PBEsol run on Si vacancy in the terminating Si layer of C11b MoSi2(101), ideal cut, lowest-energy termination (remark: not checked against measurements; this ideal face wouldn't be stable in equilibrium; may not be converged with the cell's size) finished: effective formation energy (stoichiometric bulk reference, 300 °C) = 1.64 eV
r2SCAN run on Si vacancy in the terminating Si layer of C11b WSi2(112), top atoms shifted to the lowest form found in the cut's own cell (remark: not checked against measurements; may depend on the cell's size; this form of the face wouldn't be stable in equilibrium; may not be converged with the cell's size) finished: effective formation energy (stoichiometric bulk reference, 300 °C) = 0.96 eV